First-principles data

Calculations on Ni5CuGa4 [P4/mmm] with DFT (PBEsol) yield a mean nearest-neighbor separation of 2.472 Å, a unit-cell edge length a of 2.905 Å, a length of lattice vector c of 13.90 Å and a d_avg (Ni site to first-shell neighbours) of 2.571 Å.
Calculations on NaLi2Y3S6 [C2/m] with r2SCAN-L yield a ΔH_f of -2.07 eV atom⁻¹.
With r2SCAN+SOC, we obtain for Ag7Cd [Fmmm] (in the unit cell of Ag7In) a computed band gap of 0.00 eV.
Calculations on MoIr5 [Cmmm] with PET-OMat-S (machine-learned potential) yield a mean atomic volume of 14.6 Å^3/atom.
With MS-PBEl, we obtain for CrMg6 [Fm-3m] (remark: not the ground state; doubtful) a spin polarization near the Fermi level of -36.88 %.
Calculations on Ca2Ir4CdSi3 [P-4m2] with SevenNet-l3i5 (machine-learned potential) yield a lowest zone-center optical phonon frequency (negative if imaginary) of 29.67 cm^-1.
Calculations on Co2CuIn2 [I4/mmm] (-2.4% uniaxial strain parallel to [100]) with DFT (PBEsol) yield a mean atomic volume of 14.6 Å^3/atom.
Calculations on Al8Pb [I4/mmm] with DFT (r2SCAN) (remark: doubtful: the k-mesh, or the interpolation on it, may be too coarse) yield a unit-cell edge length a of 8.948 Å and a length of lattice vector c of 4.017 Å.
Calculations on Zr2CdN [Cmcm] with N12 yield a ΔH_f of -0.97 eV atom⁻¹.
Calculations on C6H10Cl4N4Pt [P-1] (at 1.5 GPa) with rVV10 (remark: doubtful) yield a m_h* (harmonic average over directions) of 3.086 mₑ.
With vdW-DF-cx, we obtain for PbTe (lead(II) telluride) [P63/mmc] (remark: doubtful: the gap is so narrow that the bands may be crossed or inverted) a computed lowest direct bandgap of 0.194 eV. As measured, PbTe (rocksalt, Fm-3m) has a smallest direct gap of 0.32 eV (300 K).
Calculations on Pb4Zn4Se7Te [P3m1] with hybrid DFT (HSE06) yield a computed band gap of 0.41 eV.